amorphous In-Zn-O with In:Zn = 1:1, O atom (of a hydroxyl; neighbours In at 2.12 Å (which has 6 O), In at 2.18 Å (6 O); H at 1.007 Å; 1.01 Å from the defect) at interstitial H (charge -1; as a hydroxyl; nearest metals In at 2.5 Å, In at 2.7 Å, In at 2.8 Å, In at 2.8 Å and In at 3.1 Å) by LAK ΔSCF on r2SCAN geometries (remark: a learned potential made the glass; it may ionize in a larger cell; metals trap two of the electrons, and in HSE06 such forms are almost never as stable as charge +1; without the cell's charged background, about 0.2 eV higher per unit of positive charge) => XPS chemical shift ΔE_b of the O 1s level relative to its mean in the defect-free film 1.17 eV
gas-phase dissociation ScCl2(NHtBu) → ScCl(NHtBu) + Cl by CCSD(T)//ωB97X-D3(BJ) (remark: not checked against measurements) => bond dissociation energy (BDE) at 0 K 5.43 eV
Al on Zr's site near the interface of amorphous ZrO2 on amorphous Al2O3, 2.7 Å into the amorphous ZrO2 from interface 1, at a site bonded to 8 O by DFT-HSE06 (remark: one site in one model) => total spin magnetization in charge state +1 0.00 μ_B, minimum bond length at the Al atom (Al–O bond), charge state +1 1.775 Å, net atomic charge on the Al atom from IAO population analysis, charge state +1 1.23 e
RuAl (space group Pm-3m, #221), random vacancies on the Al sublattice, defect concentration 12% on the Al sublattice, 6.1 per 100 sites overall, FM starting configuration, frozen lattice, orientationally averaged by PBEsol + Kubo-Greenwood (remark: relaxed without spin) => residual electrical resistivity of the up-spin subband alone (initial moments taken as spin up) 78 μΩ-cm, spin-down residual resistivity (spin antiparallel to the initial moments) 78 μΩ-cm
Ir (space group Fm-3m), Cu-N pair (Cu on Ir's site and interstitial N), 108-site supercell, 3.20 Å apart, sharing 2 host neighbours, N beside 4 Ir by DFT-r2SCAN => shortest nitrogen-iridium distance 1.91 Å
lone Pd ad-atom on Os(0001) by r2SCAN+rVV10 (remark: this method missed its lab check on barriers) => minimum activation energy for surface diffusion by hopping 0.214 eV
Mo3Al (space group Pm-3n, #223), Ti solute, chemical potentials bounded by the elemental phases or spontaneous vacancy formation, competing compounds not considered by PBEsol on r2SCAN geometries (remark: the same calculation in r2SCAN missed its lab check; this route is in doubt) => equilibrium activation energy Q for diffusion via Mo vacancies in the Mo-rich limit, measured from its lowest-energy site 6.76 eV, equilibrium activation energy for diffusion by the Mo vacancy mechanism, relative to its most stable site (Al-rich limit) 6.44 eV
bare Ti(0001) surface, ordered monolayer of the carboxylic acid C11H5F17O2 (R-COOH → RCOO* + ½ H2, R = 1H,1H,2H,2H-perfluorodecyl), molecules packed at 3.37 per nm², 1 to a cell by optB88-vdW on rev-vdW-DF2 geometries (remark: not checked against measurements; r2SCAN+rVV10's magnetism here may be an artefact; a carboxylate has bent over, and binds through its carbon too; without spin, though the layer may be magnetic) => monolayer formation energy per molecule from the uncoated substrate and the vapor (negative values favorable) -6.19 eV
added chlorine atom in amorphous Ta75Si25, in one cell, at the highest saddle of the easiest endless path, with nearby atoms Si 2.34, Ta 2.37, Ta 2.38, Ta 2.40, Ta 2.80 Å away, without zero-point energy by DFT-r2SCAN (remark: not checked against measurements; the glass itself settled at a site, which makes this unsure; a most stable site has a host atom moved to another place, and a lower one may have been missed; for H in metallic glasses such barriers are mostly above the measured ones; a learned potential made the glass) => E_a,diff 2.79 eV
the gas-phase ligand exchange SnCl2 + AlH(CH3)2 → SnHCl + Al(CH3)2Cl by ωB97X-D3(BJ) => length of the reacting Sn–Cl bond in the first reactant 2.35 Å, Mayer's bond order for the reacting tin-chlorine bond in the first-listed reactant 1.01, Sn partial charge in the first reactant (Hirshfeld scheme) 0.49 e, reacting Al-H bond distance in reactant 2 1.59 Å, Mayer bond order of the reacting Al-H bond in the second reactant 0.94, Hirshfeld atomic charge q(Al) in the second reactant 0.55 e
a 6-layer stack of MoS2 in AbA BcB AbA CaC AbA BcB stacking, sites lettered from the bottom, anions in capitals by DFT (LDA) (remark: not checked against measurements; the LDA lacks long-range dispersion) => interlayer binding energy per interface 12.56 meV Å⁻²
C-type La2O3, interstitial Ru atom (Ru_i) by DFT-HSE06 (remark: a lower state may be missing; less sure for a partly filled d or f shell; r2SCAN misplaces the host's 4f levels; an unsure finite-size correction; the host's gap may be too narrow; this method missed its lab check) => (5+/4+) thermodynamic transition level above the valence band edge 0.77 eV, (5+/4+) thermodynamic transition level below the conduction band edge 4.17 eV
substitutional titanium on an zirconium site in a-ZrB2, site-averaged by PBEsol on r2SCAN geometries (remark: not checked against measurements; a learned potential made the glass) => substitution energy relative to bulk Ti and bulk Zr 0.10 eV
tetragonal (P42/nmc) ZrO2 with Sn on 6.25% of the cation sites, clamped to the polar phase's (111) plane at 0% biaxial strain, in its own lowest orientation, one quasi-random Zr30Sn2O64 cell by r2SCAN+rVV10 => cell volume normalised by the number of cation sites 33.74 Å³, average in-plane stress (positive = tensile, negative = compressive) 0.1 GPa
atomic I adsorbed on Co/Si-terminated CoSi(100) precovered with 2.6 acac per nm², 1.56 nm² cell, acac: acetylacetonate by optB88-vdW//rev-vdW-DF2 (remark: the same calculation in rev-vdW-DF2 missed its lab check on clean surfaces; the layer rearranges into a higher form than its reference, and a lower one may exist) => adsorption energy, with more negative values meaning stronger binding -2.39 eV
clean Mo(110) surface, band of the antisymmetric Mo-O stretch of OH bonded to three Mo (one mode per cell) at the reacting site after the step H2O → OH* + H* (H2O dissociates at a bond to H), 1.1 nm² supercell by DFT-PBEsol (remark: the product may have lower forms) => d_avg of the bonds involved in the stretching mode 2.181 Å
β-Si3N4(0001) with 6.0 NH2 and 6.0 NH per nm², band of the scissor of NH2 bonded to Si (the lower in wavenumber of 2 such; one mode per cell) at the reacting site after the step N-H* + N-Hf(NH2)3* → (N)2Hf(NH2)2* + NH3 (earlier: HfCl4 binds at N-H and loses Cl as HCl, then NH3 replaces the grafted group's Cl with NH2, releasing HCl (three times)), 1.5 nm² cell by r2SCAN+rVV10 (remark: such values missed their lab check in r2SCAN+rVV10; the product may have lower forms) => harmonic vibrational frequency 1529 cm⁻¹, vibrational wavenumber in the harmonic approximation with hydrogen exchanged for deuterium 1151 cm⁻¹
the reaction Cu(P(CH3)3)Cp(g) + 1/2 Al(C2H5)3(g) → Cu(s) + 1/2 Al(C2H5)2Cp(g) + 1/2 CpH(g) + P(CH3)3(g) + 1/2 C2H4(g) by optB88-vdW//rev-vdW-DF2 (remark: this method missed its lab check, putting depositions too far uphill) => E_elec(products) − E_elec(reactants) -0.10 eV, reaction free energy at 200 °C with each gas at 1 bar -0.76 eV, reaction free energy at 300 °C with each gas at 1 bar -0.88 eV, reaction free energy at 400 °C with each gas at 1 bar -1.00 eV
NbAl3 (space group I4/mmm, #139), Rh diffusing by the vacancy mechanism, replacing aluminum, with an aluminum-site vacancy as its partner by optB86b-vdW on r2SCAN geometries (remark: not checked against measurements; activation energies built on it missed their lab check) => migration energy in the (001) plane 1.66 eV, upper-bound activation energy for migration in three dimensions 1.76 eV, maximum saddle-point energy of the dopant-moving jumps, with the lowest dopant–vacancy pair as zero 1.66 eV
bare NiSi(010), in the setting Pnma, whose b is the shortest axis, C atom (bonded to 3 H and N; C-N 1.45 Å; one of 8 alike) of intact adsorbed Ta(NMe2)5, coverage 0.44 per nm² by PBEsol ΔSCF on r2SCAN+rVV10 geometries (remark: its lab check passed, but had no case like this; the thin slab distorts; the surface is metastable, as it has a lower form; at best metastable, as a reacted form is lower; the hole is probably overscreened in this small cell; a charge-transfer final state, so the main line may lie higher) => C 1s BE (vs. E_F, one-point calibration to experiment) 286.78 eV
reaction CH2CCH2* + O* → CH2CCH* + OH* on the Pt(111) surface by harmonic transition-state theory on r2SCAN+rVV10//rev-vdW-DF2 (remark: the same calculation in rev-vdW-DF2 missed its lab check on barriers) => lg(k_f/s⁻¹) at 200 °C, site-normalised, unit coverages -0.9, lg(k_f/s⁻¹) at 300 °C, site-normalised, unit coverages 1.5, lg(k_f/s⁻¹) at 400 °C, site-normalised, unit coverages 3.2, lg(k_rev/s⁻¹) at 300 °C, site-normalised, unit coverages 1.9
4H-SiC, F–Mg complex (F_i–Mg_Si), 4H polytype, charge 0, Cs symmetry, local vibrational mode: the 6th highest of 6, in a phonon gap by DFT-r2SCAN => fractional contribution to the mode kinetic energy from a C neighbour 1.45 Å away from the F of the defect 0.29, fractional contribution of the defect's magnesium atom to the kinetic energy of the mode 0.25, fractional contribution to the mode kinetic energy from a C neighbour 2.17 Å away from the Mg of the defect 0.10, fractional contribution of the defect's fluorine atom to the kinetic energy of the mode 0.10, inclination to the c axis of the motion of the magnesium atom in the defect 22 deg
monoclinic Hf0.75Zr0.25O2, space group P21/c, doped with gallium (12.5% of cation sites) and containing 3.12% compensating oxygen vacancies, zero pressure, one Hf21Zr7Ga4O62 SQS by DFT-HSE06 (remark: not checked against measurements) => min(a_pc, b_pc, c_pc) 5.112 Å, median of the three pseudocubic lattice parameters 5.129 Å, max(a_pc, b_pc, c_pc) 5.328 Å
amorphous Ga-Zn-O with Ga:Zn = 5:1, O atom (bonded to 2 Ga and 1 Zn at 1.84 to 2.02 Å), defect-free, melt-quenched sample 6 by DFT-r2SCAN (remark: such values missed their lab check; a learned potential made the glass) => nuclear quadrupole coupling constant C_Q of ¹⁷O 5.45 MHz, η_Q 0.80
amorphous Ga-Zn-O with Ga:Zn = 1:1, O atom (bonded to 2 Ga and 1 Zn at 1.81 to 1.93 Å), defect-free, melt-quenched sample 3 by DFT-r2SCAN (remark: such values missed their lab check; a learned potential made the glass) => nuclear quadrupole coupling constant C_Q of ¹⁷O 5.26 MHz, η_Q 0.57
lead substituting for barium at the 180-degree domain wall on (100) in tetragonal BaTiO3, coherently strained on SrTiO3, defect in the 0 charge state at (0, 0, 0) of the non-polar reference cell, areal defect density on the wall 1/65 Å⁻², flat-wall migration by r2SCAN on r2SCAN+rVV10 geometries (remark: not checked against measurements) => E_b of the pristine domain wall (same wall area) 0.337 eV
an extra Fe atom in amorphous HfO2, mean over cells' lowest sites by HSE06 on r2SCAN geometries (remark: not checked against measurements; a learned potential made the glass) => (3+/2+) thermodynamic transition level above the valence band edge 2.09 eV, (2+/+) thermodynamic transition level above the valence band edge 3.90 eV
interstitial oxygen close to the interface of amorphous Al2O3 with the (001) face of In2O3 in the bixbyite structure, at a depth of 0.4 Å in amorphous Al2O3 from interface 2, bonded to 2 Al + 1 In for q = +2 and to 4 Al for q = -2 by HISS (remark: one site in one model; the defect moves or rebonds away from this site; its depth differs with its charge; the same calculation in HSE06 missed its lab check) => effective correlation energy U (negative for negative-U behavior), charge state 0 1.45 eV, effective correlation energy U (negative for negative-U behavior), charge state -1 -0.06 eV
amorphous In-Ga-O with In:Ga = 1:2, In atom (bonded to 6 O; 3.13 Å from the defect) at interstitial H (charge -1; as a hydroxyl; nearest metals Ga at 2.5 Å, Ga at 2.6 Å, In at 2.9 Å, In at 3.1 Å and Ga at 3.3 Å) by HSE06 on r2SCAN geometries (remark: such values missed their lab check, which had only other elements; a learned potential made the glass; it may ionize in a larger cell; metals trap two of the electrons, and in HSE06 such forms are almost never as stable as charge +1) => ¹¹⁵In NQCC (C_Q) 240 MHz
In-Ga-Zn oxide (amorphous, 1:2:1 metal atomic ratio), O atom (neighbours Ga at 1.81 Å (which has 4 O), Zn at 1.83 Å (3 O), Zn at 1.96 Å (4 O); 2.87 Å from the defect) at an O vacancy (charge +2; the missing O was bonded to 1 In, 1 Ga and 1 Zn; nearest metals Zn at 2.4 Å, Ga at 2.8 Å, In at 2.9 Å, Ga at 3.1 Å and Ga at 3.2 Å), broadening of 1 eV, energy axis shifted so the ZnO peak matches experiment by r2SCAN with half a core hole (remark: such values missed their lab check; a learned potential made the glass) => O K-edge onset energy (σ = 0.25 Mb) 531.99 eV, O K-edge XAS centroid (528–548 eV) 538.80 eV, X-ray absorption peak energy E_p (O K edge, 1st of 3 peaks) 535.4 eV, photon energy of O K-edge absorption peak 2 of 3 538.4 eV, photon energy at the 3rd of 3 O K-edge absorption maxima 543.5 eV
the reactant complex of the gas-phase protolysis Cu(dmap)2 + (CH3)2NNH2 → Cu(CH3N(CH3)NH)(dmap) + Hdmap, doublet; Hdmap: 1-dimethylamino-2-propanol, dmap: 1-dimethylamino-2-propoxide by ωB97X-D3(BJ) => relative entropy at 298 K and 1 bar (vs. separated reactants) -192.0 J/(mol K), sum of Hirshfeld charges on the atoms of the first reactant -0.05 e, net spin population (α − β) on the first reactant moiety 0.98
extra Co atom in OSG (SiCOH) in which one quarter of the bridges are CH2, E_F at midgap by DD-PBE0 on r2SCAN geometries (remark: not checked against measurements; the glass is a bond-switching model) => stable charge state q 1 e